Q: What does DFT-PBEsol give for Sn₃SiO₈ (space group C2/m) (biaxial ε_∥ = -0.5%, (001) plane)?
A: The volume is 11 Å³/atom.

Task: estimate the PET-OMat-S (machine-learned potential) result for Al4AsSb3 (space group Cm) (+1.5% biaxial strain in the (010) plane).
Answer: energy relative to the unstrained cell 4.159 meV/atom and mean in-plane stress, positive in tension 1.572 GPa

Q: What does PBEsol+D3(BJ) give for InGaS₂ (space group R3m)?
A: The bulk modulus is 41 GPa.

Task: estimate the DFT-PBEsol result for Na₆GeTe (space group Pmmm).
Answer: density of states within about 0.2 eV of the Fermi level 0.276 states/eV per atom

Task: estimate the DFT-PBEsol result for Mo₂SSe₂Te (space group P3m1) (biaxial ε_∥ = +1.5%, (0001) plane) (remark: doubtful: the gap is so narrow that the bands may be inverted).
Answer: hole mass (harmonic mean over directions) 0.861 m_e

Q: What does SevenNet-0 (machine-learned potential) give for Pb₃Sn₃STe₅ (space group Pmmm)?
A: The volume is 33 Å³/atom.

Q: What does DFT-PBEsol give for GeSiN₂O (space group Cm) (+2.4% strain applied along the [001] axis)?
A: The energy relative to the unstrained cell is 5.918 meV/atom and the uniaxial stress, positive in tension is 6.383 GPa.

Q: What does rev-vdW-DF2 give for IF₃ (space group Cmc2₁) (remark: doubtful)?
A: The volume is 18 Å³/atom.